r2SCAN+rVV10 run on tetragonal BaCaOSb₂Sr₂ (I4mm, #107) finished: isochoric specific heat capacity (298 K) = 0.272 J g⁻¹ K⁻¹
r2SCAN+rVV10 run on monoclinic Ba₂GeSe₄ (P2₁/m, #11) finished: isochoric specific heat capacity (298 K) = 0.253 J g⁻¹ K⁻¹
DFT-r2SCAN run on NASICON-type BaO₂₄P₆Ti₄ finished: isochoric specific heat capacity (298 K) = 0.628 J g⁻¹ K⁻¹
r2SCAN+rVV10 run on monoclinic BiLaS₃ (P2₁/m, #11) finished: isochoric specific heat capacity (298 K) = 0.265 J g⁻¹ K⁻¹
r2SCAN+rVV10 run on SrPS4 (P-1) finished: isochoric specific heat capacity (298 K) = 0.523 J g⁻¹ K⁻¹
r2SCAN+U run on cubic F₆In₂MgV (Fm-3m, #225) finished: isochoric specific heat capacity (298 K) = 0.535 J g⁻¹ K⁻¹
DFT-r2SCAN run on tetragonal BeCu₂S₄Sn (I-42m, #121) finished: isochoric specific heat capacity (298 K) = 0.455 J g⁻¹ K⁻¹
DFT-r2SCAN run on orthorhombic Ca₂Al₂O₅ (dicalcium aluminate) (Fmmm, #69) finished: isochoric specific heat capacity (298 K) = 0.760 J g⁻¹ K⁻¹
DFT-r2SCAN run on triclinic LiCdBO₃ (lithium cadmium borate) (P-1, #2) finished: isochoric specific heat capacity (298 K) = 0.557 J g⁻¹ K⁻¹
DFT-r2SCAN run on tetragonal Ca₄S₅Sn (I4, #79) finished: isochoric specific heat capacity (298 K) = 0.530 J g⁻¹ K⁻¹
DFT-r2SCAN run on orthorhombic CuLuS₂ (Pnma, #62) finished: isochoric specific heat capacity (298 K) = 0.306 J g⁻¹ K⁻¹
DFT-r2SCAN run on RbLiF2 (C2/c) finished: isochoric specific heat capacity (298 K) = 0.653 J g⁻¹ K⁻¹